First-principles data

| compound | symmetry | case | theory | remark | result |
|---|---|---|---|---|---|
| LaY2 | P-6m2 | (11-20) surface, 7.2 Å film | PET-OMat-S (machine-learned potential) | - | specific surface energy 0.81 J/m^2 |
| AlIn5Sb6 | Pmm2, no. 25 | neutral In vacancy defect (Vac_In) (site 2 of 3), 24-atom cell, chemical potentials of the pure elements | r2SCAN+rVV10 | doubtful: it includes the strain energy of another functional's geometry | formation energy 2.72 eV |
| HfSSe | - | neutral Se vacancy (site 1 of 3) in a sheet, 27-atom cell | DFT (PBEsol) | - | thickness d from the bottommost to the topmost atom 3.415 Å; mean radial displacement of the defect's first coordination shell (positive outward) 0.306 Å; largest host-atom relaxation distance 0.318 Å |
| rock-salt potassium chloride | - | (001) facet, 9.4 Å thick | DFT (PBEsol) | - | mean nearest-neighbour distance 3.099 Å; film thickness (nucleus to nucleus) 6.247 Å |